Formula, Case, Method, Remark, Optical permittivity along a, Optical permittivity along b, Optical permittivity along c
Ruddlesden-Popper Ca3Zr2O7, "(001) film at -2% biaxial strain, space group Cmc21, the ideal Ruddlesden-Popper cell's axes a ≤ b", PBEsol on r²SCAN+rVV10 geometries, this method missed its lab check, 4.41, 4.41, 4.32
"(Be, F) co-doped rutile TiO2 with 1 Be replacing Ti and 2 F replacing O in 8 formula units", "lowest-energy arrangement identified, zero stress, space group Cm (No. 8), axes of the ideal rutile cell with a ≤ b", PBEsol on r²SCAN+rVV10 geometries, this method missed its lab check, 6.02, 5.93, 7.24
superlattice of alternating (001) layers of rock-salt SrO and BaO, "3/1 cation-plane stacking, stress-free, P4/mmm, pseudocubic a ≤ b", DFT-LDA, the same calculation in PBEsol on the r2SCAN+rVV10 structure missed its lab check, 3.99, 3.99, 3.98
perovskite PbTiO3, "(001) film at +1% biaxial strain, space group Amm2, pseudocubic axes a ≤ b", PBEsol on r²SCAN+rVV10 geometries, this method missed its lab check, 7.24, 7.24, 7.62
perovskite SrTiO3 with 5 Hf for Ti in 8 formula units, "one quasi-random cell, stress-free, space group P1, pseudocubic axes a ≤ b ≤ c", DFT-LDA, the same calculation in PBEsol on the r2SCAN+rVV10 structure missed its lab check, 4.94, 4.95, 5.03
perovskite-type SrZrO3, "Pnma phase, (110) film biaxially strained by -2%, pseudocubic setting with a ≤ b", PBEsol on r²SCAN+rVV10 geometries, this method missed its lab check, 4.68, 4.68, 4.64
rutile TiO2 with 1 Gd for Ti and 1 Ta for Ti in 8 formula units, "lowest arrangement found, stress-free, space group Cm, the ideal rutile cell's axes a ≤ b", DFT (PBEsol), the same calculation in PBEsol on the r2SCAN+rVV10 structure missed its lab check; its symmetry isn't settled, 6.05, 6.05, 7.12
perovskite BaTiO3:Hf (5 Hf_Ti per 8 f.u.), "one quasi-random cell, stress-free, space group Amm2, pseudocubic axes a ≤ b ≤ c", PBEsol on r²SCAN+rVV10 geometries, this method missed its lab check, 5.19, 5.05, 5.05
perovskite SrSnO3, "(111) film at +2% biaxial strain, space group P21/c, pseudocubic axes a ≤ b ≤ c", DFT-LDA, the same calculation in PBEsol on the r2SCAN+rVV10 structure missed its lab check, 4.48, 4.48, 4.47
perovskite SrTiO3 with 1 Sn for Ti in 8 formula units, "stress-free, space group R3, pseudocubic axes a ≤ b ≤ c", PBEsol on r²SCAN+rVV10 geometries, this method missed its lab check, 5.80, 5.80, 5.80
Ruddlesden-Popper Sr2TiO4, "(001) film at +1% biaxial strain, space group I4/mmm, the ideal Ruddlesden-Popper cell's axes a ≤ b", DFT (PBEsol), the same calculation in PBEsol on the r2SCAN+rVV10 structure missed its lab check, 5.10, 5.10, 4.84
Al/Ta-substituted SrHfO3 in the perovskite structure (1 Hf-site Al and 1 Hf-site Ta per 8 f.u.), "most favorable arrangement found, cell and ions relaxed, space group P-1, referred to pseudo-cubic axes a ≤ b ≤ c", DFT-LDA, the same calculation in PBEsol on the r2SCAN+rVV10 structure missed its lab check, 4.48, 4.48, 4.49
perovskite SrCeO3, "stress-free, space group Pnma, pseudocubic axes a ≤ b ≤ c", DFT (PBEsol), the same calculation in PBEsol on the r2SCAN+rVV10 structure missed its lab check, 5.19, 5.29, 5.29
perovskite-type CaTiO3, "(111) film at 0% biaxial strain, space group Pnma, pseudocubic axes a ≤ b ≤ c", PBEsol on r²SCAN+rVV10 geometries, this method missed its lab check; its symmetry isn't settled, 6.30, 6.29, 6.29
perovskite-type LaScO3, "(001) layer biaxially strained by +2%, P21/m space group, pseudocubic a axis no longer than b", DFT-LDA, the same calculation in PBEsol on the r2SCAN+rVV10 structure missed its lab check, 5.14, 4.97, 5.14
perovskite SrTiO3:Ba (4 Ba_Sr per 8 f.u.), "one quasi-random cell, (001) film clamped to the lattice of SrRuO3, space group P42mc, pseudocubic axes a ≤ b", DFT-LDA, the same calculation in PBEsol on the r2SCAN+rVV10 structure missed its lab check; for one orientation of the dopants, 6.43, 6.43, 5.95